First-principles data

1. WVGe<sub>2</sub> [Pmm2]: LDA formation energy -0.03 eV per atom
2. Ge<sub>5</sub>Si<sub>3</sub> [P3m1], at 0.5 GPa: PBEsol calculated band gap 0.31 eV
3. NbSnS<sub>4</sub>, two-dimensional (2D) nanosheet: PBE calculated band gap 0.00 eV
4. GeSiO<sub>4</sub> [F-43m], at 1.5 GPa: SCAN calculated smallest direct gap 5.105 eV
5. TaVO<sub>5</sub> [Pnma], -3.6% biaxial strain in the (001) plane: r2SCAN electron effective mass 0.75 electron masses
6. Ti3Pt3Ge2Si [P3m1], +0.5% biaxial strain in the (0001) plane: PBE volume 17.7 Å³ per atom
7. In2Ga2AlP5 [R3m], at 1.5 GPa: PBE lattice constant a 3.994 Å, lattice constant c 49.09 Å, density 4.047 g/cm³, mean distance to the nearest neighbour 2.403 Å, shortest distance from Ga to its first shell of neighbours 2.361 Å, longest distance from Ga to its first shell of neighbours 2.423 Å
8. Pb<sub>2</sub>ZrTiO<sub>6</sub> [P4mm]: LDA (remark: doubtful: it includes the strain energy of another functional's geometry) formation energy -2.75 eV per atom